1. Y2RuGe (P21/m): r2SCAN meta-GGA imaginary part of the interband dielectric function at 0.5 eV 53, imaginary part of the interband dielectric function at 0.75 eV 44, imaginary part of the interband dielectric function at 1 eV 38, imaginary part of the interband dielectric function at 1.25 eV 35, imaginary part of the interband dielectric function at 1.5 eV 29, imaginary part of the interband dielectric function at 2 eV 18
2. Ca4Cu3Ga (Pmm2): r2SCAN meta-GGA imaginary part of the interband dielectric function at 0.5 eV 91, imaginary part of the interband dielectric function at 0.75 eV 43, imaginary part of the interband dielectric function at 1 eV 22, imaginary part of the interband dielectric function at 1.25 eV 17, imaginary part of the interband dielectric function at 1.5 eV 14, imaginary part of the interband dielectric function at 2 eV 8.2
3. YNiBN (P4/nmm): r2SCAN meta-GGA imaginary part of the interband dielectric function at 3 eV 7.4, imaginary part of the interband dielectric function at 5 eV 5.1
4. Sr3Ga9Al2 (Immm): r2SCAN meta-GGA imaginary part of the interband dielectric function at 3 eV 16, imaginary part of the interband dielectric function at 5 eV 4.8
5. antiperovskite Mn3ZnN (Pm-3m): r2SCAN meta-GGA imaginary part of the interband dielectric function at 0.5 eV 52, imaginary part of the interband dielectric function at 0.75 eV 31, imaginary part of the interband dielectric function at 1 eV 26, imaginary part of the interband dielectric function at 1.25 eV 24, imaginary part of the interband dielectric function at 1.5 eV 18, imaginary part of the interband dielectric function at 2 eV 20
6. Ti8Au2C3N3 (P-3m1): r2SCAN meta-GGA imaginary part of the interband dielectric function at 0.5 eV 78, imaginary part of the interband dielectric function at 0.75 eV 75, imaginary part of the interband dielectric function at 1 eV 52, imaginary part of the interband dielectric function at 1.25 eV 45, imaginary part of the interband dielectric function at 1.5 eV 27, imaginary part of the interband dielectric function at 2 eV 19
7. LaCuP (P-6m2): r2SCAN meta-GGA imaginary part of the interband dielectric function at 3 eV 10, imaginary part of the interband dielectric function at 5 eV 7.0
8. La2Sc3 (R-3m): r2SCAN meta-GGA imaginary part of the interband dielectric function at 3 eV 9.5, imaginary part of the interband dielectric function at 5 eV 4.0
9. Sc5Rh4Al (P4/mmm): r2SCAN meta-GGA imaginary part of the interband dielectric function at 0.5 eV 85, imaginary part of the interband dielectric function at 0.75 eV 54, imaginary part of the interband dielectric function at 1 eV 42, imaginary part of the interband dielectric function at 1.25 eV 24, imaginary part of the interband dielectric function at 1.5 eV 21, imaginary part of the interband dielectric function at 2 eV 12
10. HoRu2P2 (I4/mmm): r2SCAN meta-GGA imaginary part of the interband dielectric function at 3 eV 13, imaginary part of the interband dielectric function at 5 eV 11
11. Ti5Ir4Zn (P4/mmm): r2SCAN meta-GGA imaginary part of the interband dielectric function at 3 eV 19, imaginary part of the interband dielectric function at 5 eV 14
12. Cu2ZnGa (Fm-3m): r2SCAN meta-GGA imaginary part of the interband dielectric function at 0.5 eV 10, imaginary part of the interband dielectric function at 0.75 eV 7.2, imaginary part of the interband dielectric function at 1 eV 1.5, imaginary part of the interband dielectric function at 1.25 eV 0.95, imaginary part of the interband dielectric function at 1.5 eV 3.1, imaginary part of the interband dielectric function at 2 eV 28
13. Y6N5 (C2/m): r2SCAN meta-GGA imaginary part of the interband dielectric function at 0.5 eV 11, imaginary part of the interband dielectric function at 0.75 eV 9.9, imaginary part of the interband dielectric function at 1 eV 7.8, imaginary part of the interband dielectric function at 1.25 eV 6.1, imaginary part of the interband dielectric function at 1.5 eV 4.5, imaginary part of the interband dielectric function at 2 eV 3.2
14. ErWC2 (Pnma): r2SCAN meta-GGA imaginary part of the interband dielectric function at 0.5 eV 52, imaginary part of the interband dielectric function at 0.75 eV 37, imaginary part of the interband dielectric function at 1 eV 23, imaginary part of the interband dielectric function at 1.25 eV 14, imaginary part of the interband dielectric function at 1.5 eV 12, imaginary part of the interband dielectric function at 2 eV 19
15. Nb3B2S (P63/mmc): r2SCAN meta-GGA imaginary part of the interband dielectric function at 3 eV 16, imaginary part of the interband dielectric function at 5 eV 10
16. ZnIn5 (C2/m): r2SCAN meta-GGA imaginary part of the interband dielectric function at 3 eV 3.8, imaginary part of the interband dielectric function at 5 eV 0.81
17. Mg2Pt5B (I4mm): r2SCAN meta-GGA imaginary part of the interband dielectric function at 0.5 eV 60, imaginary part of the interband dielectric function at 0.75 eV 23, imaginary part of the interband dielectric function at 1 eV 37, imaginary part of the interband dielectric function at 1.25 eV 38, imaginary part of the interband dielectric function at 1.5 eV 27, imaginary part of the interband dielectric function at 2 eV 24
18. Sr3Mg7Ga4 (C2/m): r2SCAN meta-GGA imaginary part of the interband dielectric function at 3 eV 10, imaginary part of the interband dielectric function at 5 eV 3.0
19. Cu2AgAu (Cm): r2SCAN meta-GGA imaginary part of the interband dielectric function at 3 eV 6.3, imaginary part of the interband dielectric function at 5 eV 4.4
20. Sr4Ir2In3 (C2/m): r2SCAN meta-GGA imaginary part of the interband dielectric function at 3 eV 8.6, imaginary part of the interband dielectric function at 5 eV 4.1
21. MnSnO4 (I-4m2): r2SCAN+U imaginary part of the interband dielectric function at 3 eV 3.5, imaginary part of the interband dielectric function at 5 eV 3.7
22. ScZr2Ti2 (P4/mbm): r2SCAN meta-GGA imaginary part of the interband dielectric function at 3 eV 15, imaginary part of the interband dielectric function at 5 eV 7.5
23. NdPdAs (P63/mmc): r2SCAN meta-GGA imaginary part of the interband dielectric function at 0.5 eV 8.2, imaginary part of the interband dielectric function at 0.75 eV 2.7, imaginary part of the interband dielectric function at 1 eV 2.4, imaginary part of the interband dielectric function at 1.25 eV 10, imaginary part of the interband dielectric function at 1.5 eV 31, imaginary part of the interband dielectric function at 2 eV 21
24. SrAg3Mn4O12 (Im-3): r2SCAN+U imaginary part of the interband dielectric function at 3 eV 7.6, imaginary part of the interband dielectric function at 5 eV 4.1
25. SrC (C2/m): r2SCAN+rVV10 imaginary part of the interband dielectric function at 0.5 eV 18, imaginary part of the interband dielectric function at 0.75 eV 14, imaginary part of the interband dielectric function at 1 eV 5.7, imaginary part of the interband dielectric function at 1.25 eV 3.7, imaginary part of the interband dielectric function at 1.5 eV 3.2, imaginary part of the interband dielectric function at 2 eV 3.1
26. InGa (Pmmn): r2SCAN meta-GGA imaginary part of the interband dielectric function at 0.5 eV 81, imaginary part of the interband dielectric function at 0.75 eV 135, imaginary part of the interband dielectric function at 1 eV 58, imaginary part of the interband dielectric function at 1.25 eV 30, imaginary part of the interband dielectric function at 1.5 eV 25, imaginary part of the interband dielectric function at 2 eV 14
27. Cu3Au-type Ni3Sn: r2SCAN meta-GGA imaginary part of the interband dielectric function at 0.5 eV 41, imaginary part of the interband dielectric function at 0.75 eV 87, imaginary part of the interband dielectric function at 1 eV 93, imaginary part of the interband dielectric function at 1.25 eV 65, imaginary part of the interband dielectric function at 1.5 eV 41, imaginary part of the interband dielectric function at 2 eV 18
28. Ca3Pd4Si2 (C2/m): r2SCAN meta-GGA imaginary part of the interband dielectric function at 0.5 eV 57, imaginary part of the interband dielectric function at 0.75 eV 30, imaginary part of the interband dielectric function at 1 eV 26, imaginary part of the interband dielectric function at 1.25 eV 21, imaginary part of the interband dielectric function at 1.5 eV 19, imaginary part of the interband dielectric function at 2 eV 8.6
29. Ta2VPt (P42/mmc): r2SCAN meta-GGA imaginary part of the interband dielectric function at 0.5 eV 101, imaginary part of the interband dielectric function at 0.75 eV 65, imaginary part of the interband dielectric function at 1 eV 57, imaginary part of the interband dielectric function at 1.25 eV 48, imaginary part of the interband dielectric function at 1.5 eV 39, imaginary part of the interband dielectric function at 2 eV 34
30. Ca5Au5Zn2 (C2/m): r2SCAN meta-GGA imaginary part of the interband dielectric function at 3 eV 5.6, imaginary part of the interband dielectric function at 5 eV 4.7
31. Zr4PdPt3 (Pm): r2SCAN meta-GGA imaginary part of the interband dielectric function at 3 eV 11, imaginary part of the interband dielectric function at 5 eV 11
32. TaBSe (R-3m): r2SCAN+rVV10 imaginary part of the interband dielectric function at 0.5 eV 21, imaginary part of the interband dielectric function at 0.75 eV 17, imaginary part of the interband dielectric function at 1 eV 16, imaginary part of the interband dielectric function at 1.25 eV 13, imaginary part of the interband dielectric function at 1.5 eV 11, imaginary part of the interband dielectric function at 2 eV 11